DFT results

We ran DFT-PBE on the (010) surface of La2ScInO6 (P2_1/c, No. 14) (slab thickness = 11.5 Å) and found that its calculated band gap is 2.69 eV.
We ran DFT-PBEsol on the (100) surface of stishovite (silica) (slab thickness = 4.2 Å) and found that its ⟨d_NN⟩ is 1.697 Å, its height difference between the highest and lowest nuclei in the film is 3.852 Å and its shortest nearest-neighbor distance is 1.690 Å.
We ran PET-OMat-S (machine-learned potential) on the (010) surface of ZnGeN2 (zinc germanium nitride) (P2_1/c, No. 14) (slab thickness = 9.6 Å) and found that its surface formation energy is 1.23 J/m2.
We ran HSE06@PBE on the (001) surface of MgHf2O5 (Cmcm, No. 63) (slab thickness = 10.4 Å) and found that its calculated smallest direct gap is 5.378 eV.
When ordered AlP0.6As0.4 (R3m, No. 160) is calculated with DFT-PBEsol, the effective mass of electrons is 0.32 m_0.
We ran DFT-PBE on the (100) surface of Ga4AlP5 (I-4) (17.4 Å film) and found that its surface formation energy is 1.12 J/m2.
We ran DFT-r2SCAN on IrSi2 (Fm-3m, No. 225) and found that its E_f is -0.54 eV/atom.
When the (11-20) surface of ordered HgS0.2Se0.4Te0.4 (R3m, No. 160) (slab thickness = 9.0 Å) is calculated with DFT-PBE, the surface formation energy is 0.06 J/m2.
We ran PW91 on Rh (Fm-3m) and found that its average DOS within approximately ±0.2 eV of the Fermi level is 1.286 states/eV per atom and its Fermi velocity averaged over the Fermi surface is 6.168 10⁵ m/s.
We ran DFT-PBE on SnGeSiN4 (P2_1/m, No. 11) and found that its atomic volume is 13.3 Å³ per atom.
In the lab, TiO2 (rutile, P42/mnm) shows a mean surface energy of 2.2 J/m² (surface enthalpy). We ran MACE-MPA-0+D3(BJ) (machine-learned potential) on the (001) surface of bronze-phase titanium dioxide (slab thickness = 6.3 Å) and found that its surface formation energy is 0.64 J/m2.
As measured, bulk AgGaSe2 (I-42d) has a band gap of 1.8 eV. When the (110) surface of chalcopyrite silver gallium selenide (slab thickness = 4.2 Å) is calculated with HSE06@PBE, the calculated band gap is 3.22 eV.
When ordered W0.5Mo0.5Te2 (Pmma, No. 51) is calculated with PET-OMAD-S (machine-learned potential) (remark: doubtful: it includes the strain energy of another functional's geometry), the E_f is -0.15 eV/atom.
When bulk Cu2O (Pn-3m) is measured, the band gap is 2.17 eV (300 K, direct). We ran DFT-HSE06 on the (111) surface of Cu2O (Pn-3m) (5.0 Å film) and found that its calculated band gap is 1.99 eV.
When a freestanding sheet of ordered W0.5Mo0.5O3 (Amm2, No. 38) (2-layer stack) is calculated with rev-vdW-DF2, the cleavage energy is 0.30 J/m2.
We ran PBE+D3(BJ) on Sn3S4Se2 (Cm, No. 8) and found that its atomic volume is 23.6 Å³ per atom.
When the (110) surface of CoAgAl2 (P4/mmm, No. 123) (slab thickness = 8.2 Å) is calculated with DFT-PBE, the ⟨d_NN⟩ is 2.520 Å, the height difference between the highest and lowest nuclei in the film is 6.295 Å and the shortest nearest-neighbor distance is 2.353 Å.
When NiCuAl (P3m1) is calculated with DFT-PBE, the average DOS within approximately ±0.4 eV of the Fermi level is 0.581 states/eV per atom.
We ran PBE+rVV10L on the (0001) surface of alpha-quartz GeO2 (P3221) (19.0 Å film) (remark: doubtful: it includes the strain energy of another functional's geometry) and found that its surface formation energy is 0.86 J/m2.
When Ba2TiNbS6 (P-3m1, No. 164) is calculated with rev-vdW-DF2 (remark: doubtful: the average over energy may be far from the value at the Fermi level itself, and can even change the other way), the average DOS within approximately ±0.4 eV of the Fermi level is 0.149 states/eV per atom.
We ran DFT (LDA) on the (11-20) surface of ordered Ga0.5Al0.5P0.25As0.75 (R3m, No. 160) (slab thickness = 5.9 Å) and found that its surface formation energy is 0.94 J/m2.
We ran DFT-r2SCAN on Cd4Hg2SSe5 (P1, No. 1) and found that its unit cell dimension a is 4.323 Å, its b is 8.268 Å, its cell length c is 10.28 Å, its ρ is 6.207 g/cm3, its ⟨d_NN⟩ is 2.626 Å and its average distance from Hg to its 4 nearest neighbors is 2.666 Å.
We ran DFT-PBE on the (010) surface of ordered In0.8Al0.2As (Cm, No. 8) (slab thickness = 6.5 Å) and found that its conduction band minimum below the vacuum level is 4.50 eV.
We ran SevenNet-0 (machine-learned potential) on NbMo2 (P-3m1, No. 164) (remark: without LO-TO splitting) and found that its highest-frequency Γ mode without LO–TO splitting is 155 cm^-1.
When a freestanding sheet of HfSn3Te4S4 is calculated with DFT (LDA), the average DOS within approximately ±0.4 eV of the Fermi level is 0.225 states/eV per atom.
When a neutral Ge vacancy (site 1 of 2) in ScGe2NbO8 (I-4, No. 82) (24 atoms per supercell, pure elements as reference) is calculated with MACE-MPA-0+D3(BJ) (machine-learned potential), the defect formation energy is 10.20 eV.
We ran DFT-PBEsol on the (110) surface of ordered Rb0.5Na0.5Cl0.5I0.5 (P4mm, No. 99) (slab thickness = 12.9 Å) (remark: doubtful: it includes the strain energy of another functional's geometry) and found that its surface formation energy is 0.12 J/m2.
We ran DFT-PBEsol on Cr2AlAs (P21) and found that its average DOS within approximately ±0.2 eV of the Fermi level is 0.918 states/eV per atom, its spin polarisation in the vicinity of the Fermi level is 16.22 % and its largest on-site spin moment is 1.172 μB.
When the (010) surface of FeNiB2 (Pmc2_1, No. 26) (slab thickness = 7.9 Å) is calculated with DFT-PBE (remark: doubtful), the ⟨d_NN⟩ is 1.917 Å, the height difference between the highest and lowest nuclei in the film is 6.648 Å and the shortest nearest-neighbor distance is 1.697 Å.
We ran MACE-MPA-0 (machine-learned potential) on YSc2N3 (P4/mmm) and found that its compression modulus is 188 GPa.
When the (100) surface of CoNi2Si6 (Immm, No. 71) (slab thickness = 5.7 Å) is calculated with DFT-PBEsol, the ⟨d_NN⟩ is 2.299 Å, the height difference between the highest and lowest nuclei in the film is 3.861 Å and the shortest nearest-neighbor distance is 2.270 Å.
When a Nb-for-Ta substitution (6-fold site) in TaMoN2 (P-6, No. 174) (with 11.1% niobium) is calculated with DFT-r2SCAN, the average DOS within approximately ±0.4 eV of the Fermi level is 0.500 states/eV per atom.